| Compound | Symmetry | Theory | Spectral width of the transparent region above the lowest plasmon frequency [eV] | Width of the energy window where the principal components of Re ε differ in sign [eV] | Chroma | Lightness in CIE L*a*b* colour space | a* (+ red, − green) | b* |
|---|---|---|---|---|---|---|---|---|
| CaAlSi | No. 194 | r2SCAN meta-GGA | 0.00 | 0.12 | 9 | 68 | -5 | -8 |
| BaCu₂P₂ | No. 139 | r²SCAN+rVV10 | 0.00 | 0.06 | 9 | 54 | 5 | -8 |
| Li₄AgH₃ | No. 156 | r2SCAN meta-GGA | 0.00 | 1.98 | 37 | 72 | -2 | 37 |
| BiZnF₆ | No. 83 | r²SCAN+rVV10 | 5.24 | 0.46 | 20 | 34 | 5 | 20 |
| Tl₂Te₄Br | No. 65 | r²SCAN+rVV10 | 0.00 | 2.45 | 13 | 86 | -5 | 13 |
| CsRbAu | No. 63 | r2SCAN meta-GGA | 0.00 | 0.00 | 17 | 44 | 13 | -10 |
| NaSnSe₂ | No. 166 | r²SCAN+rVV10 | 0.50 | 0.25 | 6 | 61 | 0.00 | -6 |
| KBaSb2O6 | Fm-3m | r2SCAN meta-GGA | 1.87 | 0.00 | 69 | 34 | 66 | 22 |
| SrAuO₂ | No. 123 | r²SCAN+rVV10 | 0.11 | 1.90 | 39 | 65 | 37 | 13 |
| CaScTaN₃ | No. 156 | r²SCAN+rVV10 | 0.00 | 0.66 | 16 | 62 | 6 | 15 |
| Na₃MgP | No. 129 | r²SCAN+rVV10 | 0.00 | 0.55 | 20 | 63 | -1 | 20 |
| NaCu₃S₈ | No. 148 | r2SCAN meta-GGA | 0.00 | 0.00 | 28 | 38 | 21 | -18 |
| Na₂PbBi | No. 225 | r²SCAN+rVV10 | 0.50 | 0.00 | 1 | 95 | -1 | 0.00 |
| Li₃Ge | No. 225 | r2SCAN meta-GGA | 0.91 | 0.00 | 69 | 73 | 33 | 61 |
| HgI4 | Cmcm | r²SCAN+rVV10 | 0.00 | 1.91 | 32 | 63 | 20 | 25 |
| thorium monoselenide (ThSe) | No. 225 | r²SCAN+rVV10 | 0.00 | 0.00 | 40 | 83 | 0.00 | 40 |
| ScHfN₂ | No. 141 | r2SCAN meta-GGA | 0.45 | 0.00 | 98 | 90 | -10 | 97 |
| RbPdH2 | P4/mmm | r²SCAN+rVV10 | 0.00 | 1.46 | 35 | 61 | 34 | -8 |
| TaMoS₄ | No. 156 | r2SCAN meta-GGA | 0.00 | 0.50 | 13 | 63 | 2 | -13 |
| ThHfZr₂N₄ | No. 160 | r²SCAN+rVV10 | 0.00 | 0.00 | 25 | 91 | -5 | 24 |
| cubic SrVO3 | Pm-3m | r2SCAN meta-GGA | 1.36 | 0.00 | 17 | 45 | 0.00 | -17 |
| Rb₅Bi₄ | No. 12 | r²SCAN+rVV10 | 0.40 | 0.15 | 8 | 58 | 2 | -8 |
| BaTaS₃ | No. 194 | r2SCAN meta-GGA | 0.81 | 0.43 | 6 | 61 | -5 | -2 |
| BaHf₂S₄ | No. 10 | r2SCAN meta-GGA | 0.00 | 0.56 | 15 | 43 | 12 | -9 |
| Hg3I | Cmmm | r²SCAN+rVV10 | 0.00 | 0.39 | 5 | 76 | -4 | 3 |
| rutile NbO2 | P42/mnm | r2SCAN meta-GGA | 0.72 | 1.36 | 4 | 65 | 0.00 | 4 |
| SrCaPd₂P₂ | No. 187 | r2SCAN meta-GGA | 0.00 | 0.61 | 4 | 71 | 0.00 | 4 |
| 3R-calcium disilicide | - | r²SCAN+rVV10 | 0.09 | 0.08 | 5 | 71 | -1 | -5 |
| Li₂H | No. 164 | r2SCAN meta-GGA | 0.28 | 0.73 | 58 | 81 | -13 | 56 |
| Sc₄Se₅ | No. 87 | r2SCAN meta-GGA | 0.00 | 0.00 | 10 | 52 | -7 | -8 |
| CaNiAs | P63/mmc | r2SCAN meta-GGA | 0.00 | 0.34 | 6 | 70 | 6 | 1 |
| KCuP | No. 194 | r²SCAN+rVV10 | 0.10 | 1.15 | 44 | 66 | 42 | 14 |